Within SCAN, rock-salt LaS (space group Fm-3m) is found to have a density of states N(E) averaged over approximately E_F ± 0.2 eV of 0.537 states/eV per atom and a mean Fermi velocity ⟨v_F⟩ of 7.473 10⁵ m/s.